{"compound": "4H-SiC", "system": "Cl–P defect pair (Cl(C)–P(Si)), most stable geometry for each charge state", "method": "HSE06", "remark": "a charge isn't stable at this strain; not checked against measurements", "change in formation energy at +2% biaxial strain in the (001) plane (charge +1, Fermi level at the valence band top) [meV]": -393}